First-principles data

With LDA, we obtain for the Pb_Ag defect in rhombohedral Sr2AgO2Br (R-3m) (1/4 substitution) (remark: doubtful: the moment doesn't fit the electron count, so bands are partly filled on this k-mesh) a net μ_spin per cell of 0.670 μ_B and a max. atomic spin moment m_s of 0.206 μ_B.
Calculations on the Te_Br defect (site 2 of 2) in monoclinic KTl2Br3 (C2/m) (1/15 substitution) with HLE16 yield a net μ_spin per cell of 0.988 μ_B and a max. atomic spin moment m_s of 0.430 μ_B.
Calculations on Ta substituting for In in wurtzite InAs (P63mc) (12.5% Ta) with r2SCAN yield a net μ_spin per cell of 1.969 μ_B and a max. atomic spin moment m_s of 1.079 μ_B.
Calculations on the Co_Ta defect (site 1 of 2) in triclinic BiTaO4 (1/4 substitution) with PBEsol yield a net μ_spin per cell of 2 μ_B and a max. atomic spin moment m_s of 0.939 μ_B.
With WC, we obtain for a neutral Nb vacancy in Ba3MnNb2O9 (P-3m1) (30-atom cell) a net μ_spin per cell of 5 μ_B and a max. atomic spin moment m_s of 2.593 μ_B.
Calculations on a neutral Ga-on-P antisite (site 1 of 3) in GaAlPSb (P3m1) (48-atom cell) with PBEsol (remark: doubtful: the moment doesn't fit the electron count, so bands are partly filled on this k-mesh) yield a net μ_spin per cell of 1.333 μ_B and a max. atomic spin moment m_s of 0.158 μ_B.
Calculations on the C_S defect in NaCl-type CdS (1/16 substitution) with HSE06 (remark: doubtful) yield a net μ_spin per cell of 1.998 μ_B and a max. atomic spin moment m_s of 0.596 μ_B.
Calculations on the Sc_Sn defect in rhombohedral CdSnO3 (1/8 substitution) with PBEsol yield a net μ_spin per cell of 1 μ_B and a max. atomic spin moment m_s of 0.100 μ_B.
Calculations on the Tl_Cd defect (next to 4 Se) in monoclinic Mg2Cd2Se3Te (Cm) (1/8 substitution) with SOGGA (remark: doubtful: the moment doesn't fit the electron count, so bands are partly filled on this k-mesh) yield a net μ_spin per cell of 0.832 μ_B and a max. atomic spin moment m_s of 0.149 μ_B.
Calculations on M-GdNbO4 with HISS yield a net μ_spin per cell of 28 μ_B and a max. atomic spin moment m_s of 6.938 μ_B.
With vdW-DF2, we obtain for the Al_Mo defect (site 2 of 2) in rhombohedral ordered W0.5Mo0.5S2 (R3m) (16.7% Al-doped) (remark: doubtful) a net μ_spin per cell of 0.219 μ_B and a max. atomic spin moment m_s of 0.072 μ_B.
With r2SCAN, we obtain for the Y_Sr defect in cubic SrGd2O4 (Fd-3m) (1/4 substitution) (remark: doubtful) a net μ_spin per cell of 56.89 μ_B and a max. atomic spin moment m_s of 6.789 μ_B.